Simulation summary

With time-dependent r²SCAN, we obtain for Ca3Ag2Sn3 (Cmcm) a main peak of electron energy loss by TDDFT of 12.6 eV.

Calculations on CsCl-type FeSi with time-dependent r²SCAN yield a main peak of electron energy loss by TDDFT of 24.7 eV.